Calculated properties

ZnO, uniaxial strain ε = +0.5% along [1-100] / DFT-PBEsol / strain-induced change in total energy: 0.106 meV atom⁻¹ / σ_uniaxial (tensile > 0): 0.579 GPa
KLaTi2O6 [C2/m, no. 12], uniaxial [010] strain of +2%, laterally clamped / DFT-PBEsol (remark: without LO-TO splitting) / top zone-centre optical mode: 821 cm-1